Simulation summary

DFT (LDA) run on LiYPtSn (space group F4̄3m) finished: lowest zone-center optical phonon frequency (negative if imaginary) = 122.2 cm-1
r²SCAN+D3(BJ) run on HfTiSe₂Te₂ (space group P3̄m1), +1% uniaxial strain along [11-20] finished: lowest zone-center optical phonon frequency (negative if imaginary) = 26.09 cm-1
rev-vdW-DF2 run on HgBr (space group I4/mmm) finished: lowest zone-center optical phonon frequency (negative if imaginary) = 33.60 cm-1
PET-OMat-S (machine-learned potential) run on Zn₂PBr (space group I4̄2d) finished: lowest zone-center optical phonon frequency (negative if imaginary) = 31.62 cm-1
vdW-DF3-opt2 run on YPt₂Al₃ (space group P6/mmm) finished: lowest zone-center optical phonon frequency (negative if imaginary) = 99.21 cm-1
HSE12+SOC run on HgAl2 (space group Fm-3m) finished: lowest zone-center optical phonon frequency (negative if imaginary) = 209.9 cm-1
DFT (PBEsol) run on FeAu (space group P4/nmm) finished: lowest zone-center optical phonon frequency (negative if imaginary) = 87.76 cm-1
hybrid DFT (HSE06) run on NbCr₂C₂ (space group R3̄m) finished: lowest zone-center optical phonon frequency (negative if imaginary) = 120.7 cm-1
hybrid DFT (HSE06) run on Pb₂CaMoO₆ (space group C2/m) finished: lowest zone-center optical phonon frequency (negative if imaginary) = -50.56 cm-1
r²SCAN+rVV10 run on HfMoS₂Te₂ (space group P6̄m2) finished: lowest zone-center optical phonon frequency (negative if imaginary) = 22.11 cm-1
DFT (PBEsol) run on CdZn4Te5 (space group P3m1), -1% biaxial strain in the (0001) plane finished: lowest zone-center optical phonon frequency (negative if imaginary) = 15.09 cm-1
HSE06+D3(BJ) run on C₆N₆O₃ (space group P6₃/m), at 1 GPa finished: lowest zone-center optical phonon frequency (negative if imaginary) = 66.88 cm-1